Calculated properties

We ran DFT (r2SCAN) on Cr1 Pt3 V1 [No. 15] and found that its E$_{f}$ is -0.50 eV/atom.
We ran DFT (r2SCAN) on Rb6CuSi2O8 [P-1] and found that its E$_{f}$ is -2.15 eV/atom.
When Al1 Ga8 Mg2 [No. 123] is calculated with DFT (r2SCAN), the E$_{f}$ is 0.00 eV/atom.
We ran DFT (r2SCAN) on Si1 Zr2 [No. 189] and found that its E$_{f}$ is -0.77 eV/atom. In experiments on Si1 Zr2 (CuAl2 type, I4/mcm), the formation enthalpy is -50 kcal/mol, or -0.723 eV/atom (298 K).
We ran DFT (r2SCAN) on Ge1 Ta1 [No. 198] and found that its E$_{f}$ is -0.32 eV/atom.
When As1 S3 Te1 [No. 14] is calculated with r2SCAN+rVV10, the E$_{f}$ is 0.03 eV/atom.
We ran DFT (r2SCAN) on Hf1 Mg1 Pd2 Sb2 [No. 122] and found that its E$_{f}$ is -0.78 eV/atom.
We ran DFT (r2SCAN) on Sc4Al3Ge [Pmm2] and found that its E$_{f}$ is -0.53 eV/atom.